Q: What does r2SCAN give for self-trapped holes (peroxide, charge state +2) in amorphous In-Zn-O (In:Zn = 1:2) (charge +2, as a peroxide ion, with O bonded to Zn at 2.08 Å, Zn at 2.20 Å, Zn at 2.22 Å, and O bonded to Zn at 2.16 Å, In at 2.22 Å) (remark: a learned potential made the glass; the holes would rather be in the valence band)?
A: The r(O–O) is 1.509 Å, the highest harmonic vibrational frequency of the defect atoms (host fixed) is 782 cm^-1 and the mean q_Bader of that O is -0.70 e.

Q: What does r2SCAN give for interstitial O2 in amorphous Ga-Zn-O (Ga:Zn = 1:5) (charge -1, as a superoxide ion, with O bonded to Zn at 1.99 Å, and O bonded to Zn at 2.12 Å) (remark: a learned potential made the glass)?
A: The r(O–O) is 1.328 Å, the highest harmonic vibrational frequency of the defect atoms (host fixed) is 1171 cm^-1 and the mean q_Bader of that O is -0.42 e.

Q: What does r2SCAN give for O2 as a molecular interstitial in a low-density model of amorphous InGaZnO4 at 5.24 g/cm³ (charge -2, as a peroxide ion, with O bonded to In at 2.24 Å, In at 2.38 Å, In at 2.57 Å, and O bonded to Ga at 1.91 Å, Zn at 1.98 Å) (remark: a learned potential made the glass)?
A: The r(O–O) is 1.475 Å, the highest harmonic vibrational frequency of the defect atoms (host fixed) is 886 cm^-1 and the mean q_Bader of that O is -0.71 e.

Task: estimate the r2SCAN result for an O2 molecule at an interstitial site in amorphous InGaZnO with an In:Ga:Zn ratio of 5:1:6 (charge -1, as a superoxide ion, with O bonded to Zn at 2.07 Å, In at 2.42 Å, and O bonded to In at 2.34 Å, In at 2.52 Å) (remark: a learned potential made the glass).
Answer: r(O–O) 1.334 Å, highest harmonic vibrational frequency of the defect atoms (host fixed) 1104 cm^-1 and mean q_Bader of that O -0.41 e

Q: What does r2SCAN give for an interstitial O2 molecule in amorphous In-Ga-Zn oxide (In:Ga:Zn = 1:4:1) (charge 0, as a triplet O2 molecule, with O bonded to no metal, and O bonded to In at 2.62 Å) (remark: a learned potential made the glass)?
A: The r(O–O) is 1.209 Å, the highest harmonic vibrational frequency of the defect atoms (host fixed) is 1542 cm^-1 and the mean q_Bader of that O is -0.07 e.

Q: What does r2SCAN give for interstitial oxygen in amorphous indium gallium zinc oxide (In:Ga:Zn = 3:1:1) (charge 0, as a peroxide ion, with O bonded to Zn at 1.97 Å, Ga at 2.04 Å, and O bonded to In at 2.09 Å, In at 2.19 Å) (remark: a learned potential made the glass)?
A: The r(O–O) is 1.457 Å, the highest harmonic vibrational frequency of the defect atoms (host fixed) is 932 cm^-1 and the mean q_Bader of that O is -0.69 e.

Task: estimate the r2SCAN result for an interstitial O2 molecule in amorphous In-Ga oxide (In:Ga = 1:2) (charge 0, as a triplet O2 molecule, with O bonded to no metal, and O bonded to no metal) (remark: a learned potential made the glass).
Answer: r(O–O) 1.213 Å, highest harmonic vibrational frequency of the defect atoms (host fixed) 1532 cm^-1 and mean q_Bader of that O -0.07 e

Q: What does r2SCAN give for an interstitial O2 molecule in amorphous In-Ga-Zn oxide (In:Ga:Zn = 3:2:1) (charge -1, as a superoxide ion, with O bonded to In at 2.31 Å, and O bonded to Ga at 2.16 Å, In at 2.47 Å) (remark: a learned potential made the glass)?
A: The r(O–O) is 1.322 Å, the highest harmonic vibrational frequency of the defect atoms (host fixed) is 1163 cm^-1 and the mean q_Bader of that O is -0.42 e.

Task: estimate the r2SCAN result for an interstitially incorporated O2 molecule in amorphous-phase In2O3 (defect charge 0, O2 in the triplet state, with no O–metal bonding) (remark: a learned potential made the glass).
Answer: r(O–O) 1.217 Å, highest harmonic vibrational frequency of the defect atoms (host fixed) 1488 cm^-1 and mean q_Bader of that O -0.08 e

Task: estimate the r2SCAN result for interstitial O2 in amorphous In-Zn-O (In:Zn = 5:1) (charge -1, as a superoxide ion, with O bonded to In at 2.18 Å, In at 2.22 Å, and O bonded to no metal) (remark: a learned potential made the glass; in a larger cell the conduction band may take its electrons).
Answer: r(O–O) 1.330 Å, highest harmonic vibrational frequency of the defect atoms (host fixed) 1137 cm^-1 and mean q_Bader of that O -0.40 e

Task: estimate the r2SCAN result for an O2 molecule at an interstitial site in amorphous InGaZnO with an In:Ga:Zn ratio of 1:2:1 (charge -2, as a peroxide ion, with O bonded to Ga at 2.11 Å, Zn at 2.30 Å, In at 2.37 Å, and O bonded to Ga at 2.03 Å, In at 2.26 Å) (remark: a learned potential made the glass).
Answer: r(O–O) 1.475 Å, highest harmonic vibrational frequency of the defect atoms (host fixed) 860 cm^-1 and mean q_Bader of that O -0.72 e

Task: estimate the r2SCAN result for amorphous gallium zinc oxide (Ga:Zn = 2:1 in atomic ratio) with interstitial oxygen (charge 0, as a peroxide ion, with O bonded to Zn at 1.94 Å, Ga at 2.20 Å, and O bonded to Ga at 1.90 Å, Zn at 2.00 Å) (remark: a learned potential made the glass).
Answer: r(O–O) 1.488 Å, highest harmonic vibrational frequency of the defect atoms (host fixed) 880 cm^-1 and mean q_Bader of that O -0.71 e

Task: estimate the r2SCAN result for an interstitially incorporated O2 molecule in amorphous-phase Ga2O3 (charge -1, as a superoxide ion, with O bonded to Ga at 1.99 Å, and O bonded to Ga at 2.05 Å, Ga at 2.18 Å) (remark: a learned potential made the glass).
Answer: r(O–O) 1.332 Å, highest harmonic vibrational frequency of the defect atoms (host fixed) 1096 cm^-1 and mean q_Bader of that O -0.43 e

Task: estimate the r2SCAN result for an interstitial O2 molecule in amorphous In-Zn oxide (In:Zn = 1:5) (charge -1, as a superoxide ion, with O bonded to Zn at 2.13 Å, In at 2.60 Å, and O bonded to Zn at 2.08 Å) (remark: a learned potential made the glass).
Answer: r(O–O) 1.332 Å, highest harmonic vibrational frequency of the defect atoms (host fixed) 1126 cm^-1 and mean q_Bader of that O -0.42 e

Q: What does r2SCAN give for an O2 molecule at an interstitial site in amorphous InGaZnO with an In:Ga:Zn ratio of 2:1:1 (charge -2, as a peroxide ion, with O bonded to In at 2.11 Å, In at 2.18 Å, and O bonded to Zn at 2.05 Å, In at 2.14 Å) (remark: a learned potential made the glass)?
A: The r(O–O) is 1.490 Å, the highest harmonic vibrational frequency of the defect atoms (host fixed) is 868 cm^-1 and the mean q_Bader of that O is -0.72 e.

Q: What does r2SCAN give for an interstitial O2 molecule in amorphous In-Ga-Zn oxide (In:Ga:Zn = 1:1:4) (charge 0, as a triplet O2 molecule, with O bonded to no metal, and O bonded to Zn at 2.30 Å) (remark: a learned potential made the glass)?
A: The r(O–O) is 1.221 Å, the highest harmonic vibrational frequency of the defect atoms (host fixed) is 1461 cm^-1 and the mean q_Bader of that O is -0.10 e.